First-principles data

r2SCAN-D4//ωB97X-D3(BJ) run on reaction TiH4(g) + e⁻ → TiH3(g) + H⁻(g) (remark: not checked against measurements) finished: thermochemical threshold energy at 0 K = 1.76 eV
PBE0-D3(BJ)//ωB97X-D3(BJ) run on the gas-phase dissociative ionization e⁻ + AlClBr → AlCl⁺ + Br + 2 e⁻ (remark: not checked against measurements) finished: thermochemical threshold energy at 0 K = 11.61 eV
r2SCAN-D4//ωB97X-D3(BJ) run on gas-phase ion-pair process e⁻ + TaCl3(NH2) → TaCl3⁺ + NH2⁻ + e⁻ (remark: not checked against measurements) finished: thermochemical threshold energy at 0 K = 10.93 eV
PBE0-D3(BJ)//ωB97X-D3(BJ) run on gas-phase dissociative ionization e⁻ + WCpH2 → WH2⁺ (rearranged) + Cp + 2 e⁻ (remark: not checked against measurements; a ground state's spin is unsure) finished: thermochemical threshold energy at 0 K = 12.50 eV
B2GP-PLYP-D3(BJ)//ωB97X-D3(BJ) run on reaction SiCl3(OCH2CF3)(g) + e⁻ → SiCl2(OCH2CF3)(g) + Cl⁻(g) (remark: not checked against measurements) finished: thermochemical threshold energy at 0 K = 1.20 eV
r2SCAN-D4//ωB97X-D3(BJ) run on gas-phase dissociative electron attachment e⁻ + SiMe(OMe) → Si(OMe)⁻ + CH3 (remark: not checked against measurements) finished: thermochemical threshold energy at 0 K = 2.28 eV
ωB97M-V//ωB97X-D3(BJ) run on the gas-phase ion-pair formation e⁻ + n-C6H14 → nBu⁺ (rearranged) + C2H5⁻ + e⁻, parent molecule: hexane (remark: not checked against measurements) finished: thermochemical threshold energy at 0 K = 10.91 eV
ωB97M-V//ωB97X-D3(BJ) run on gas-phase dissociative electron attachment e⁻ + n-C4H10 → C2H5⁻ + C2H5, parent molecule: butane (remark: not checked against measurements) finished: thermochemical threshold energy at 0 K = 3.93 eV
CCSD(T)//ωB97X-D3(BJ) run on TaF⁺ + Cl + 2e⁻ channel in electron ionization of gaseous TaFCl (remark: not checked against measurements; a ground state's spin is unsure) finished: thermochemical threshold energy at 0 K = 12.57 eV
PBE0-D3(BJ)//ωB97X-D3(BJ) run on electron-induced heterolytic cleavage of gas-phase BF into the B cation and the F anion (remark: not checked against measurements) finished: thermochemical threshold energy at 0 K = 13.10 eV
CCSD(T)//ωB97X-D3(BJ) run on polar dissociation of an isolated CF3CH2CH3 molecule to CF3CH2⁻ and CH3⁺ by electron impact, parent molecule: 1,1,1-trifluoropropane (remark: not checked against measurements) finished: thermochemical threshold energy at 0 K = 12.36 eV
B2GP-PLYP-D3(BJ)//ωB97X-D3(BJ) run on electron-attachment-induced dissociation of gaseous NbBr into Nb⁻ and a neutral bromine atom (remark: not checked against measurements; includes a large, rough spin-orbit shift; an atom's spin-orbit lowering may be too small) finished: thermochemical threshold energy at 0 K = 3.33 eV
ωB97M-V//ωB97X-D3(BJ) run on the gas-phase dissociative ionization e⁻ + GaF3(C2H4) → GaF2(C2H4) + F⁺ + 2 e⁻ (remark: not checked against measurements) finished: thermochemical threshold energy at 0 K = 22.71 eV
r2SCAN-D4//ωB97X-D3(BJ) run on gas-phase dissociative electron attachment e⁻ + MoCl(PMe3) → Mo(PMe3) + Cl⁻ (remark: not checked against measurements; a ground state's spin is unsure) finished: thermochemical threshold energy at 0 K = 1.45 eV
ωB97M-V//ωB97X-D3(BJ) run on Cl⁻ + GeO⁺ ion-pair channel of gas-phase GeOCl under electron impact (remark: not checked against measurements) finished: thermochemical threshold energy at 0 K = 8.49 eV
ωB97M-V//ωB97X-D3(BJ) run on gas-phase dissociative ionization e⁻ + GaMe2I → GaMeI⁺ + CH3 + 2 e⁻ (remark: not checked against measurements) finished: thermochemical threshold energy at 0 K = 9.84 eV